Q: What does r2SCAN meta-GGA give for tetragonal CaMgWMoO8 [I-4, no. 82] (remark: doubtful)?
A: The hole mass (harmonic mean over directions) is 2.027 m_e.

Q: What does rev-vdW-DF2 give for Sb substituting for Sn (site 3 of 3) in CuSn3O4 [P4mm] (1 in 12) (remark: doubtful)?
A: The lattice constant c is 8.909 Å.

Q: What does DFT (PBEsol) give for monoclinic AuLiTe$_{4}$ [P2/c, No. 13]?
A: The volume is 27.4 Å³ per atom.

Q: What does SCAN give for a (110) surface slab of SrS (~8 Å thick)?
A: The electron affinity is 1.60 eV.

Task: estimate the DFT (PBE) result for monoclinic PdCdHgAl [Pm, No. 6] (remark: doubtful: it includes the strain energy of another functional's geometry).
Answer: formation energy -0.20 eV per atom

Q: What does r²SCAN+D3(BJ) give for rutile-type SiO$_{2}$(100) surface (slab thickness = 10.6 Å) (remark: doubtful: it includes the strain energy of another functional's geometry)?
A: The surface energy is 1.66 J/m².
Measurements on SiO2 (amorphous) find a mean surface energy of 0.26 J/m² (siloxane (Si-O-Si) surface).

Task: estimate the r2SCAN meta-GGA result for hexagonal RuNiAl$_{6}$(11$\bar{2}$0) surface [P$\bar{6}$m2, No. 187] (slab thickness = 6.3 Å) (remark: doubtful: it includes the strain energy of another functional's geometry).
Answer: surface energy 1.36 J/m²

Task: estimate the DFT-LDA result for the (11-20) surface of Ni2SbAs [P-6m2] (5.6 Å film) (remark: doubtful).
Answer: density of states within about 0.2 eV of the Fermi level 0.729 states/eV per atom

Task: estimate the PET-OMAD-S (machine-learned potential) result for a neutral Al-on-As antisite in Al3As2Sb [I-4m2] (30-atom cell, from the pure elements).
Answer: formation energy 3.29 eV

Q: What does DFT (PBEsol) give for a neutral Bi vacancy in CaMg2Bi2 [P-3m1] (30-atom cell) (remark: doubtful)?
A: The net spin moment of the cell is 0.337 μB and the largest spin moment on one atom is 0.010 μB.

Task: estimate the DFT-LDA result for an atomically thin sheet of orthorhombic TlI (2 ML).
Answer: ionization energy 5.37 eV
In the lab, TlI (Cmcm) shows an ionisation energy of 5.6 eV (photoelectric emission).

Q: What does r2SCAN meta-GGA give for the (11-20) surface of Al3PAs2 [P3m1] (10.0 Å film)?
A: The electron affinity is 4.48 eV.

Task: estimate the HSE06 hybrid DFT result for rhombohedral B$_{2}$NP(11$\bar{2}$0) surface [R3m, No. 160] (slab thickness = 8.7 Å).
Answer: calculated smallest direct gap 1.930 eV

Task: estimate the DFT (PBEsol) result for the (110) surface of LiAsSe2 [C2/m] (10.8 Å film).
Answer: electron affinity 4.61 eV

Q: What does DFT (PBEsol) give for cubic YRh$_{2}$ [Fd$\bar{3}$m, No. 227]?
A: The density of states within about 0.4 eV of the Fermi level is 0.696 states/eV per atom.

Task: estimate the DFT (PBEsol) result for ZrTiO4 [I41/a].
Answer: volume 10.6 Å³ per atom

Task: estimate the DFT (PBEsol) result for the Mg_Al defect in BiAlAg6 [Pmm2] (1 in 4).
Answer: density of states within about 0.4 eV of the Fermi level 0.274 states/eV per atom

Task: estimate the MACE-MPA-0 (machine-learned potential) result for Sc2AlGaO6 [R3].
Answer: shear modulus (Hill average) 87.39 GPa, Young's modulus (Hill average) 224.7 GPa, highest zone-centre vibration of the computed cell 654.9 cm⁻¹, energy of mixing from ScAlO3 and ScGaO3 in the R3c structure 4.036 meV/atom, Poisson's ratio (Hill average) 0.286 and longitudinal speed of sound in a polycrystal 8.075 km/s

Task: estimate the r2SCAN meta-GGA result for orthorhombic Cs$_{3}$HF$_{2}$ [Immm, No. 71].
Answer: formation energy -2.00 eV per atom

Q: What does DFT (PBE) give for the (001) surface of ScLuO3 [C2/m] (17.6 Å film)?
A: The ionization energy is 6.10 eV.

Q: What does PBE+D3(BJ) give for a (111) surface slab of Na$_{2}$S (roughly 11 Å in thickness, outermost Na sites occupied by K)?
A: The calculated smallest direct gap is 1.408 eV.

Task: estimate the DFT (PBE) result for a (111) surface slab of Ni (roughly 10 Å in thickness, outermost Ni sites occupied by Ag).
Answer: mean distance to the nearest neighbour 2.479 Å, height between the outermost atoms 8.854 Å and distance from a replaced site to the nearest atom of the rest of the film 2.809 Å

Q: What does PET-OMAD-S (machine-learned potential) give for orthorhombic GaAl$_{4}$Sb$_{5}$ [Imm2, No. 44]?
A: The volume is 29.0 Å³ per atom.

Task: estimate the DFT (PBEsol) result for the point defect Ga$_{Al}$ (next to 1 As and 3 P) in monoclinic Al$_{2}$PAs [Cm, No. 8] (biaxially strained by -3.6% in the (11$\bar{2}$0) plane ({110} in cubic notation), substituted fraction 1/18).
Answer: substitution energy 0.34 eV